At the HSE06 on r2SCAN+rVV10 geometries level, a PbGeSSe monolayer of the SnS structure type whose top side carries Ge and Se and whose bottom side carries Pb and S (relaxed from a polar start) (remark: not checked against measurements) shows a valence band edge with respect to the vacuum above, at 0.89 of the distance from Γ to X of -5.224 eV and a conduction band edge at a fraction 0.90 of the path from Γ to Y with respect to the vacuum level above the slab of -3.639 eV.
According to r2SCAN+rVV10, a surface O atom (bonded to H and Si, and to Hf of the adsorbate; level with the adsorbate-free surface's top heavy atom) beside the adsorbed product of the step O-Hf(NEt2)3* + H2S → O-Hf(NEt2)2(SH)* + HNEt2 (earlier: Hf(NEt2)4 binds at O-H and loses NEt2 as HNEt2) on α-cristobalite SiO2(101) with 4.9 single silanols per nm² (coverage 0.61 per nm²) (remark: the product may have lower forms) has a r(O-H) of 0.97 Å, a r(O-Si) of 1.65 Å and a r(O_surf–Hf_ads) of 2.47 Å.
According to HISS, an oxygen vacancy next to a substitutional silicon impurity at the hafnium site in monoclinic hafnium oxide (P21/c, monoclinic) (on the O site with 3 Hf neighbours at a mean 2.08 Å, net spin 0 μB at charge -2 and 1 μB at charge -3, in a metastable form at charge -2) (remark: it has rearranged away from the named sites; one charge is never the lowest (negative U)) has a generalised configuration coordinate offset ΔQ between the -2 and -3 charge states of 4.59 amu^½ Å and a maximum ionic displacement between the -2 and -3 charge states of 0.50 Å.
At the ωB97M-V/C-PCM//B3LYP-D4 level, the aqueous-phase reaction in which HO2⁻ oxidizes the Ge-Ge bond of the germanium model cluster GeH2(GeH3)-GeH3 (1 further explicit water, etchant at 1 mol/L, one-step oxidation) (remark: this method missed its lab check; the change with temperature is unreliable; with so few waters the barrier may be far off; ωB97M-V's barriers for Ge and SiGe are far above those from measured etch rates) shows a base-10 logarithm of the per-bond Eyring rate in s⁻¹ at 80 °C and an etchant concentration of 1 mol L⁻¹ of -2.3.
At the r2SCAN + transition-state theory with a kT/h prefactor level, near-interface V_O in a HfO2/SiO2/Si(110) heterostructure (0.5 Å into the amorphous SiO2 from interface 1, the upper (110) face of Si against SiO2, total charge +1, reaction: among the atoms of Si-H-Si, a step that breaks Si-H and forms Si-Si and O-H) (remark: one path at one site in one model; a more direct path may be much lower; more than one step, with one saddle converged; not checked against measurements) shows a log10 of the forward rate constant (s⁻¹) from the ZPE-corrected barrier at 125 °C of -5.7 and a log10 of the forward rate constant (s⁻¹) from the ZPE-corrected barrier at 400 °C of 2.2.
At the DFT (PBEsol) level, an anatase cell of 16 TiO2 units with 1 Be and 1 W occupying Ti positions (lowest arrangement found, stress-free, space group P1, the ideal anatase cell's axes a ≤ b) (remark: the same calculation in PBEsol on the r2SCAN+rVV10 structure missed its lab check) shows an optical dielectric constant along the a axis of 6.58, a high-frequency relative permittivity ε_∞ in the b direction of 6.47 and a clamped-ion dielectric constant in the c direction of 5.99.
At the r2SCAN+rVV10//rev-vdW-DF2 level, the reaction IrCp(CO)2* → Ir(CO)2* + (Cp)* on Ir(111) precovered with 3.7 NH per nm² (1.61 nm² cell) (remark: the same calculation in rev-vdW-DF2 missed its lab check on clean surfaces' barriers; the layer has a lower arrangement that the search missed; the search may have missed a lower arrangement of the layer) shows a transition-state energy relative to the gas-phase reactant of -2.94 eV and a difference in gas-referenced transition-state energy between the covered and clean surfaces (covered − clean) of 0.74 eV.
At the transition-state theory on RPBE with PBEsol's prefactor level, a B adatom on Pd(100) (remark: the same calculation in r2SCAN+rVV10 missed its lab check on barriers; the saddle lies beneath the surface; the program warned about an electronic state; the slab's magnetism may be an artefact) shows a surface-diffusion hop rate per path, lowest-barrier direction, 25 °C of 1.5 s⁻¹, a surface-diffusion hop rate per path, lowest-barrier direction, 100 °C of 600 s⁻¹, a surface-diffusion hop rate per path, lowest-barrier direction, 250 °C of 570000 s⁻¹ and a surface-diffusion hop rate per path, lowest-barrier direction, 400 °C of 2.6e+07 s⁻¹.